First-principles data

RuFeTe2Se2 [P2/m], under biaxial strain of +0.5% in the (100) plane / PET-OMat-S (machine-learned potential) / lowest Γ-point phonon frequency excluding acoustic modes (imaginary reported as negative) 113.3 cm⁻¹
monoclinic ordered SnS$_{1.5}$Se$_{0.5}$ [Cm, #8], chemically ordered, Cm / DFT (LDA) (remark: doubtful: it includes the strain energy of another functional's geometry) / E − E(P2/m ordering) 0.013 meV per atom
tetragonal Ni$_2$NCl [P$\bar{4}$m2, #115] / PET-OMAD-S (machine-learned potential) / bulk modulus B 95 GPa
trigonal EuGeN$_2$ [P3m1, #156] / PET-OMat-S (machine-learned potential) / Hill shear modulus 11.91 GPa / aggregate Young's modulus Y (VRH) 34.10 GPa / elastic stiffness constant C$_{11}$ 98.29 GPa / elastic stiffness constant C$_{12}$ 59.17 GPa / elastic stiffness constant C$_{13}$ 82.46 GPa / elastic stiffness constant C$_{33}$ 151.2 GPa